Calculated properties

compound  symmetry  case  functional  result
Mn$_2$CoNiGe$_2$  P$\bar{6}$m2, no. 187  (0001) biaxial strain, ε = -1%  GGA-PBEsol  DOS within ~0.2 eV of E$_F$ 0.779 states/eV per atom; spin polarisation of the electronic states near the Fermi level -17.40 %; highest spin magnetic moment among all atomic sites 2.412 μ_B; strain energy E$_s$ 3.620 meV atom⁻¹; average in-plane stress (σ$_{xx}$ + σ$_{yy}$)/2 (tensile > 0) -4.466 GPa
HfTaVSi$_6$  P2, no. 3  -  MACE-MPA-0 (machine-learned potential)  atomic volume 14.5 Å³/atom
Ti$_2$Si$_3$C$_5$  R3m, no. 160  (0001) biaxial strain, ε = -1.2%  r²SCAN  strain energy E$_s$ 4.806 meV atom⁻¹; average in-plane stress (σ$_{xx}$ + σ$_{yy}$)/2 (tensile > 0) -5.606 GPa
B20 cobalt monosilicide  P2$_1$3, no. 198  -  GGA-PBEsol  atomic volume 10.6 Å³/atom